The (02-21) surface of V8Ga in R-3 was studied in DFT-r2SCAN, where its γ$_{surf}$ equals 2.44 J/m².

the (010) orthorhombic Ta$_{4}$NbRe$_{3}$ surface in Pmmm was studied in DFT-r2SCAN, where its γ$_{surf}$ equals 3.14 J/m².

Within DFT-r2SCAN, the (0001) trigonal Co$_{2}$Ga$_{3}$ surface in P-3m1 is found to have a γ$_{surf}$ of 1.61 J/m².

Within DFT-r2SCAN, the (021) orthorhombic MgZr$_{3}$O surface in Cmcm is found to have a γ$_{surf}$ of 1.56 J/m².

Within DFT-r2SCAN, the (012) triclinic Cu$_{3}$V$_{2}$O$_{8}$ surface in P-1 is found to have a γ$_{surf}$ of 0.77 J/m².

Within DFT-r2SCAN, the (131) orthorhombic Mn$_{5}$Ga surface in Cmmm is found to have a γ$_{surf}$ of 1.43 J/m².

the (001) orthorhombic ScSbTe$_{3}$ surface in Pnma was studied in r²SCAN+rVV10, where its γ$_{surf}$ equals 0.18 J/m².

The (110) surface of LiAgO in I4/mmm was studied in DFT-r2SCAN, where its γ$_{surf}$ equals 0.44 J/m².

The (0001) surface of Nb4VS8 in P63/mmc was studied in r²SCAN+rVV10, where its γ$_{surf}$ equals 0.93 J/m².

Within r²SCAN+rVV10, the (110) orthorhombic Li$_{2}$CaI$_{4}$ surface in Cmmm (remark: may be polar) is found to have a γ$_{surf}$ of 0.51 J/m².

The (121) surface of HfVW in Imma was studied in DFT-r2SCAN, where its γ$_{surf}$ equals 2.68 J/m².

the (001) monoclinic Ni$_{3}$PtSi$_{4}$ surface in P2$_{1}$/m (no spin) was studied in DFT-r2SCAN, where its γ$_{surf}$ equals 1.73 J/m².

the (01-11) trigonal Si$_{3}$Te$_{2}$S surface in P-3m1 was studied in r²SCAN+rVV10 (remark: perhaps lowered by a distortion), where its γ$_{surf}$ equals 0.21 J/m².

the (321) tetragonal KAg$_{9}$Zn$_{2}$ surface in I4$_{1}$/amd was studied in DFT-r2SCAN, where its γ$_{surf}$ equals 0.80 J/m².

Within r²SCAN+rVV10, the (230) monoclinic Ag$_{2}$CdSiS$_{4}$ surface in Pc (remark: perhaps lowered by a distortion) is found to have a γ$_{surf}$ of 0.45 J/m².

Within r²SCAN+rVV10, the (221) surface of NaTlS3 in Cmc21 is found to have a γ$_{surf}$ of 0.35 J/m².

Within r²SCAN+rVV10, the (010) triclinic LiBi$_{2}$Cl$_{7}$ surface in P-1 is found to have a γ$_{surf}$ of 0.15 J/m².

the (100) orthorhombic Ag$_{2}$SnSeS$_{2}$ surface in Cmc2$_{1}$ was studied in r²SCAN+rVV10, where its γ$_{surf}$ equals 0.31 J/m².

Within r²SCAN+rVV10, the (211) surface of Al2GeTe in I-42d is found to have a γ$_{surf}$ of 0.85 J/m².

The (213) surface of Ag2ZnSnTe4 in I-4 was studied in r²SCAN+rVV10 (remark: may be polar), where its γ$_{surf}$ equals 0.48 J/m².

Within r²SCAN+rVV10, the (102) chalcopyrite CdSiSb$_{2}$ surface is found to have a γ$_{surf}$ of 0.63 J/m².

the (201) monoclinic Sb$_{3}$Se$_{4}$ surface in C2/m was studied in r²SCAN+rVV10, where its γ$_{surf}$ equals 0.10 J/m².

Within r²SCAN+rVV10, the (10-1) monoclinic GeI$_{2}$Br$_{2}$ surface in C2/c is found to have a γ$_{surf}$ of 0.11 J/m².

the (001) orthorhombic Mg$_{3}$NbRh$_{4}$ surface in Pmmm was studied in DFT-r2SCAN, where its γ$_{surf}$ equals 1.62 J/m².